Compound  Theory  Remark  Mixing energy relative to Ni and Fe in the Fm-3m structure [meV atom⁻¹]
L12 NiFe3  PW91  doubtful: it includes the strain energy of another functional's geometry  -55.90
L10 NiFe  PBE  doubtful: it includes the strain energy of another functional's geometry  -194.1